Task: estimate the SevenNet-0 (machine-learned potential) result for GaInAsSb (R3m) (+4.5% [0001] uniaxial strain, lateral dimensions fixed).
Answer: energy relative to the unstrained cell 13.03 meV/atom and uniaxial stress, positive in tension 2.984 GPa

Q: What does PET-OMat-S (machine-learned potential) give for Cd4SeTe3 (Cm) (under biaxial strain of +1.2% in the (100) plane)?
A: The energy relative to the unstrained cell is 2.035 meV/atom and the mean in-plane stress, positive in tension is 0.789 GPa.